- rhombohedral double perovskite TaBiBa2O6, Ag at the Bi position (Ag(Bi)), substituted fraction x = 1/4: DFT-PBEsol substitution energy 3.20 eV
- CdZn2S3 (Cm), In substituting for Cd (site 2 of 2), 1 in 6: DFT-r2SCAN substitution energy 1.32 eV
- Ni3NbSe4 (P-43m, #215), Pt at the Ni position (Pt(Ni)), substituted fraction x = 1/12: vdW-DF2 (remark: doubtful: it includes the strain energy of another functional's geometry) substitution energy 0.44 eV
- CuPd5Mn2 (I4/mmm, #139), Co at the Cu position (Co(Cu)), substituted fraction x = 1/4: DFT-r2SCAN substitution energy 0.37 eV
- rock-salt ZnO, Sn at the Zn position (Sn(Zn)), substituted fraction x = 1/27: SevenNet-0 (machine-learned potential) substitution energy 1.94 eV
- θ-CuGa2 (P4/mmm), Ni substituting for Cu, 1 in 8: MACE-MPA-0 (machine-learned potential) substitution energy -0.68 eV
- MoW3S2Te6 (Pmm2, #25), Sb at the W position (Sb(W)) (site 3 of 3), substituted fraction x = 1/6: PET-MAD-S 1.6 (machine-learned potential) (remark: doubtful: it includes the strain energy of another functional's geometry) substitution energy 2.29 eV
- Nb5Te4 (I4/m, #87), Na at the Nb position (Na(Nb)) (12-fold site), substituted fraction x = 1/15: PET-OMat-S (machine-learned potential) substitution energy 2.20 eV